Computed values

Q: What does r2SCAN give for Zr3InB in Pm-3m, No. 221?
A: The electronic mean free path at T = 300 K is 3.044 nm.

Q: What does r²SCAN-L give for V4GaSnC2 in P-6m2?
A: The cell volume per atom is 12.6 Å³ per atom.

Q: What does r2SCAN give for Pb2HfTiO6 in R3?
A: The cell volume per atom is 16.8 Å³ per atom.

Task: estimate the PBEsol+SOC result for Co5IrNi3 in P31m, No. 157 (remark: doubtful: it includes the strain energy of another functional's geometry).
Answer: excess enthalpy over a mechanical mixture of P-3m1 Ir2Ni and P-3m1 Co2Ni 11.39 meV atom⁻¹

Task: estimate the HSE06 result for LiInP in P-3m1, No. 164.
Answer: computed smallest direct gap 1.287 eV

Q: What does AM05 give for Sc3SbSe2 in Immm, No. 71 (P = 0.5 GPa)?
A: The DOS near EF (about ±0.2 eV) is 0.511 states/eV per atom.

Task: estimate the PBEsol result for ZrTaSi2 in P2_1/m, No. 11.
Answer: formation enthalpy -0.74 eV per atom

Q: What does r2SCAN give for TiPt5P in P4/mmm, No. 123?
A: The lowest ω_opt(Γ) (< 0 if imaginary) is 69.18 cm-1.